{"compound": "wolframite-type ScTaO4", "system": "carriers: electrons", "method": "hybrid DFT (HSE06)", "HSE06 conduction-band effective mass in the light-mass direction [m_e]": 2.22, "maximum eigenvalue of the electron effective mass tensor at the HSE06 level [m_e]": 2.53, "assured conduction-band density of states effective mass at the HSE06 level [m_e]": 2.52, "n-type Fermi surface complexity factor Nv*K* from HSE06": 3.3, "assured n-type complexity factor calculated with the HSE06 hybrid functional": 1.6, "smallest HSE06-calculated vertical energy difference between the electron band and the next band near the CB edge [eV]": 0.01}
{"compound": "Fe3PaO8", "space_group": "#65", "method": "derived from displacements and Berry phases for the dielectric response (r²SCAN+U)", "frequency of the softest polar mode [cm-1]": 101}